DFT results

| formula | symmetry | system | method | remark | result |
|---|---|---|---|---|---|
| Cu_i in amorphous ZnSnO<sub>3</sub> | - | charge +1, mean over cells' lowest sites | r2SCAN | a learned potential made the glass | Bader partial charge of copper 0.73 e; total magnetization 0 μB |
| Ir (iridium) | Fm-3m, No. 225 | under a constant hydrostatic pressure of 8 GPa, in tension along [100], other stresses relaxed, stress and strain counted from the hydrostatic state | r2SCAN | - | ΔV/V<sub>0</sub> at 1% tensile strain 0.4 %; ΔV/V<sub>0</sub> at 2.5% tensile strain 1.1 %; ΔV/V<sub>0</sub> at 5% tensile strain 2.3 %; ΔV/V<sub>0</sub> at 7.5% tensile strain 3.6 %; ΔV/V<sub>0</sub> at 10% tensile strain 4.9 % |
| bare Mo(110) | - | C atom (bonded to O and 2 C, and to Mo of the surface) of intact adsorbed acetone, coverage 0.89 per nm² | RPBE ΔSCF on r2SCAN+rVV10 geometries | not checked against measurements | core-level C 1s binding-energy shift (relative to C bonded to O and 2 C in gaseous acetone, after adding the adsorbate-free surface's work function) -3.93 eV |
| RuLuB<sub>4</sub> | Pbam, No. 55 | r2SCAN structure, axes c < a < b | LAK + Boltzmann transport with a constant mean free path | not checked against measurements | [ρ(B) − ρ(0)]/ρ(0) (orbital, B ⊥ J, mean of three axes, Bλ = 100 T nm) 1.1 %; [ρ(B) − ρ(0)]/ρ(0) (orbital, B ⊥ J, mean of three axes, Bλ = 1000 T nm) 38 %; orbital LMR at B × MFP = 100 T nm (mean of three axes) 0.25 %; orbital LMR at B × MFP = 1000 T nm (mean of three axes) 6.4 % |
| the aqueous cleavage of the Sn-O bond of Sn(OH)3-OGa(OH)2(H2O) (a cluster model of an oxide of In, Ga, Zn or Sn, such as IGZO or ITO) by HF2⁻ | - | 3 further explicit waters, etchant at 1 mol/L, a path on which the metal first binds the new group | PBE0-D3(BJ)/SMD//B3LYP-D4 | this method missed its lab check; the metal has fewer neighbors than in many solids, so may react far more easily than its film; the metal may hold too few waters; ωB97M-V's barriers on metals are below measured ones; forms with a further bridge, which can be much lower, were left out | largest free energy barrier at 25 °C measured from the reactants or any preceding minimum 42.3 kJ/mol; log10(k<sub>Eyring</sub>/s⁻¹) per bond at 25 °C with 1 mol/L etchant 5.4 |
| InGaZnO<sub>4</sub> (amorphous, 6.9 surface OH per nm²) | - | surface O atom (bonded to Zn and Ga, and to Al of the adsorbate; 0.6 Å below the adsorbate-free surface's top heavy atom) beside the adsorbed product of the step O-AlMe(OiPr)* + H2O → O-Al(OH)(OiPr)* + CH4 (earlier: AlMe2(OiPr) monomer binds at O-H and loses Me as CH4), coverage 0.86 per nm² | r2SCAN on r2SCAN+rVV10 geometries | one small patch, and a learned potential made the glass; the surface is metastable, as it has a lower form; the product may have lower forms | initial-state Bader charge of O (no core hole) -1.43 e; Bader atomic charge q(O) in the core-hole final state, hole charge counted -0.84 e |
| anatase TiO2 | I41/amd | Mg on Ti's site next to interstitial H, charge -1, atom: Mg with 6 O at 1.99 to 2.13 Å, part of the defect | r2SCAN ΔSCF | such values missed their lab check, which had only other elements; the frozen core may make Mg's shifts 10 to 20% too large | Mg 2p core-level shift with respect to Mg_Ti in the -2 charge state 0.23 eV; initial-state contribution to the Mg 2p core-level shift relative to substitutional Mg on the Ti site in charge state -2 0.18 eV; core-hole screening contribution to the Mg 2p binding-energy shift with respect to substitutional Mg_Ti with charge -2 0.05 eV |
| HBr adsorbed on unsupported graphene | - | coverage 0.77 per nm², intact | r2SCAN+rVV10 | - | adsorbate net charge from Bader analysis -0.01 e; adsorption-induced work function change 0.26 eV |